DFT results

DFT (PBEsol) gives a strontium atom occupying a lanthanum lattice site (SrLa) (site 2 of 2) in La₅GaTe₈ in I4̄ (on 1 of 10 sublattice sites) a substitution energy E_sub of 0.99 eV.
r2SCAN+rVV10 gives a nickel atom occupying a cobalt lattice site (NiCo) in double perovskite Pb₂CoTeO₆ in C2/m (on 1 of 4 sublattice sites) a substitution energy E_sub of 0.05 eV.
hybrid DFT (HSE06) predicts that Ga substituting for Ge (site 5 of 8) in Sn3Ge8Si3 in Cm (1 in 16) has a substitution energy E_sub of 0.09 eV.
hybrid DFT (HSE06) predicts that Au substituting for Mn in Mg2MnO3 in Immm (1 in 6) (remark: doubtful: it includes the strain energy of another functional's geometry) has a substitution energy E_sub of 5.53 eV.